Co$_{3}$Pt$_{2}$Fe$_{3}$ in R$\bar{3}$m; AM05; DOS within ~0.2 eV of E$_{F}$ 1.244 states/eV per atom; spin polarisation near the Fermi level -76.05 %; highest spin moment of any atom 2.862 Bohr magnetons